DFT results

According to r2SCAN meta-GGA, MgCdZn5O7 (R3m) (at a pressure of 10 GPa) has a lattice parameter along the a axis of 3.187 Å, a c-axis length of 55.77 Å, a theoretical density of 5.846 g cm⁻³, a mean distance to the closest neighbouring atom of 1.940 Å, a minimum first-shell distance around Cd of 2.124 Å and a largest Cd–ligand distance in the first coordination shell of 2.156 Å. According to HSE06 hybrid DFT, lanthanum yttriate (LaYO3) (Imma) ((100) in-plane biaxial strain of +1%) has a lattice parameter along the a axis of 5.948 Å, a length of lattice vector b of 8.762 Å, a c-axis length of 5.966 Å, a theoretical density of 5.892 g cm⁻³, a mean distance to the closest neighbouring atom of 2.269 Å and a minimum first-shell distance around La of 2.334 Å. At the r2SCAN meta-GGA level, ordered ZnSe0.8Te0.2 (R3m) shows a lattice parameter along the a axis of 4.073 Å, a c-axis length of 49.84 Å, a theoretical density of 5.360 g cm⁻³ and a mean distance to the closest neighbouring atom of 2.467 Å. At the r2SCAN meta-GGA level, Fe8CoNi (P3m1) shows a lattice parameter along the a axis of 2.522 Å, a c-axis length of 21.50 Å, a theoretical density of 7.914 g cm⁻³ and a mean distance to the closest neighbouring atom of 2.512 Å. According to r2SCAN meta-GGA, CrV2WN4 (P-6m2) (-3% strain applied along the [0001] axis) has a lattice parameter along the a axis of 2.794 Å, a c-axis length of 10.35 Å, a theoretical density of 9.345 g cm⁻³, a mean distance to the closest neighbouring atom of 2.057 Å, a minimum first-shell distance around V of 2.032 Å and a largest V–ligand distance in the first coordination shell of 2.086 Å. At the r2SCAN meta-GGA level, Cd3ZnS3Te (P3m1) (+2% strain applied along the [11-20] axis) shows a lattice parameter along the a axis of 4.171 Å, a c-axis length of 13.77 Å, a theoretical density of 4.941 g cm⁻³, a mean distance to the closest neighbouring atom of 2.507 Å, a minimum first-shell distance around Te of 2.751 Å and a largest Te–ligand distance in the first coordination shell of 2.819 Å. At the DFT (PBEsol) level, PdPt4Ni3 (I4/mmm) ((110) in-plane biaxial strain of +0.5%) shows a lattice parameter along the a axis of 3.810 Å, a c-axis length of 14.80 Å, a theoretical density of 16.43 g cm⁻³, a mean distance to the closest neighbouring atom of 2.618 Å, a minimum first-shell distance around Pd of 2.682 Å and a largest Pd–ligand distance in the first coordination shell of 2.715 Å. At the DFT (PBEsol) level, Co5Al4 (I4/mmm) (-4.5% biaxial strain in the (001) plane) shows a lattice parameter along the a axis of 7.250 Å, a c-axis length of 3.873 Å, a theoretical density of 6.569 g cm⁻³, a mean distance to the closest neighbouring atom of 2.290 Å, a minimum first-shell distance around Al of 2.233 Å and a largest Al–ligand distance in the first coordination shell of 2.500 Å.